DFT results

At the LAK + Landauer transport level, tantalum on the Al sublattice at the Σ3 (112)[1-10] symmetric tilt grain boundary in NiAl with the CsCl structure (1.24 solute atoms per nm²) (remark: the same calculation in r2SCAN missed its lab check on pure metals' clean boundaries; may not be converged) shows a segregation-induced change in GB specific resistance of 0.176 fΩ m², an area-normalized resistance of 0.482 fΩ m², a mean electron reflectivity of 33.5 % and a Landauer G/A of 0.6949 ×10¹⁵ S/m².
At the LAK + Landauer transport level, F at the asymmetric 104° grain boundary (2 -3 5)/(-1 0 -1) in MnP-type NiSi (lowest arrangement found, 3.16 solute atoms per nm²) (remark: the same calculation in r2SCAN missed its lab check on pure metals' clean boundaries; the solute changed the boundary's structure; may depend on the cell's size; may not be converged) shows a segregation-induced change in GB specific resistance of 0.21 fΩ m², an area-normalized resistance of 2.22 fΩ m², a ⟨R⟩ for electrons impinging from the (2 -3 5) grain of 55.4 %, a ⟨R⟩ for electrons impinging from the (-1 0 -1) grain of 58.5 % and a Landauer G/A of 0.2561 ×10¹⁵ S/m².
According to LAK + Landauer transport, S in the Σ11 (332) symmetric grain boundary with a [1-10] tilt axis in bcc Mo (interstitial, 4.3 solute atoms per nm²) (remark: the same calculation in r2SCAN missed its lab check on pure metals' clean boundaries; may not be converged) has a segregation-induced change in GB specific resistance of -0.022 fΩ m², an area-normalized resistance of 0.935 fΩ m², a mean electron reflectivity of 51.9 % and a Landauer G/A of 0.5552 ×10¹⁵ S/m².
According to r2SCAN + Landauer transport, tungsten at a Σ5 coincidence-site-lattice symmetric tilt boundary in fcc Cu, (210) plane and [001] tilt axis (substituting for Cu, 7.0 solute atoms per nm²) (remark: this method missed its lab check on pure metals' clean boundaries; may not be converged) has a segregation-induced change in GB specific resistance of 0.957 fΩ m², an area-normalized resistance of 1.10 fΩ m², a mean electron reflectivity of 56.0 % and a Landauer G/A of 0.5098 ×10¹⁵ S/m².
At the r2SCAN + Landauer transport level, interstitial B at the Σ9 (221)[1-10] symmetric tilt grain boundary in fluorite CoSi2 (0.79 solute atoms per nm²) (remark: this method missed its lab check on pure metals' clean boundaries; may not be converged) shows a segregation-induced change in GB specific resistance of -0.14 fΩ m², an area-normalized resistance of 1.84 fΩ m², a mean electron reflectivity of 59.9 % and a Landauer G/A of 0.3259 ×10¹⁵ S/m².
According to LAK + Landauer transport, the C11b MoSi$_{2}$ (112)[1-10] symmetric tilt GB with Mg on Mo sites (2.44 solute atoms per nm²) (remark: the same calculation in r2SCAN missed its lab check on pure metals' clean boundaries; may not be converged; sensitive to the cell, as the crystal has few channels) has a segregation-induced change in GB specific resistance of -3.9 fΩ m², an area-normalized resistance of 12.5 fΩ m², a mean electron reflectivity of 59.3 % and a Landauer G/A of 0.04743 ×10¹⁵ S/m².
At the r2SCAN + Landauer transport level, the N atom occupying a grain-boundary interstice in hcp Ru, asymmetric 70° boundary, (10 -6 -4 1)/(8 -6 -2 -9) (site ranked 92 of 130 from the most stable by a learned potential, 0.99 solute atoms per nm²) (remark: this method missed its lab check on pure metals' clean boundaries) shows a segregation-induced change in GB specific resistance of 0.088 fΩ m², an area-normalized resistance of 0.848 fΩ m², a ⟨R⟩ for electrons impinging from the (10 -6 -4 1) grain of 54.5 %, a ⟨R⟩ for electrons impinging from the (8 -6 -2 -9) grain of 60.0 % and a Landauer G/A of 0.6749 ×10¹⁵ S/m².
At the LAK + Landauer transport level, phosphorus at a Σ5 coincidence-site-lattice symmetric tilt boundary in fcc Ir, (310) plane and [001] tilt axis (interstitial, 1.07 solute atoms per nm²) (remark: the same calculation in r2SCAN missed its lab check on pure metals' clean boundaries; may not be converged) shows a segregation-induced change in GB specific resistance of -0.007 fΩ m², an area-normalized resistance of 0.813 fΩ m², a mean electron reflectivity of 62.1 % and a Landauer G/A of 0.7634 ×10¹⁵ S/m².
According to r2SCAN + Landauer transport, Cu at the Σ5 (310)[001] symmetric tilt grain boundary in fcc Rh (substituting for Rh, 4.38 solute atoms per nm²) (remark: this method missed its lab check on pure metals' clean boundaries; may not be converged) has a segregation-induced change in GB specific resistance of 0.066 fΩ m², an area-normalized resistance of 0.591 fΩ m², a mean electron reflectivity of 58.3 % and a Landauer G/A of 0.9869 ×10¹⁵ S/m².
According to LAK + Landauer transport, interstitial F at the Σ5 (210)[001] symmetric tilt grain boundary in L12 Al3Sc (0.89 solute atoms per nm²) (remark: the same calculation in r2SCAN missed its lab check on pure metals' clean boundaries) has a segregation-induced change in GB specific resistance of 0.27 fΩ m², an area-normalized resistance of 1.84 fΩ m², a mean electron reflectivity of 51.4 % and a Landauer G/A of 0.2792 ×10¹⁵ S/m².
At the PBEsol + Landauer transport level, B on the Si sublattice at the (011) twin in C54 TiSi$_{2}$ (3.53 solute atoms per nm², with a the shortest axis and c the longest) (remark: the same calculation in r2SCAN missed its lab check on pure metals' clean boundaries; may not be converged) shows a segregation-induced change in GB specific resistance of 0.015 fΩ m², an area-normalized resistance of 0.799 fΩ m², a mean electron reflectivity of 32.8 % and a Landauer G/A of 0.4107 ×10¹⁵ S/m².
According to PBEsol + Landauer transport, Si substituting for Al at the (211) twin boundary in θ-CuAl2 (2.71 solute atoms per nm²) (remark: the same calculation in r2SCAN missed its lab check on pure metals' clean boundaries; may include another fault beside the boundary; may not be converged) has a segregation-induced change in GB specific resistance of 0.048 fΩ m², an area-normalized resistance of 0.914 fΩ m², a mean electron reflectivity of 47.4 % and a Landauer G/A of 0.5189 ×10¹⁵ S/m².
According to r2SCAN + Landauer transport, the Σ9(221)[1-10] STGB in CsCl-type RuAl with Cl substituted for Ru (3.75 solute atoms per nm²) (remark: this method missed its lab check on pure metals' clean boundaries; the solute changed the boundary's structure; may not be converged) has a segregation-induced change in GB specific resistance of 1.02 fΩ m², an area-normalized resistance of 1.87 fΩ m², a mean electron reflectivity of 72.0 % and a Landauer G/A of 0.3849 ×10¹⁵ S/m².
According to PBEsol + spin-orbit coupling + Landauer transport, B at the Σ9 (114)[1-10] symmetric tilt grain boundary in bcc W (interstitial, 1.17 solute atoms per nm²) (remark: the same calculation in r2SCAN missed its lab check on pure metals' clean boundaries; may not be converged) has a segregation-induced change in GB specific resistance of -0.030 fΩ m², an area-normalized resistance of 1.57 fΩ m², a mean electron reflectivity of 55.9 % and a Landauer G/A of 0.3563 ×10¹⁵ S/m².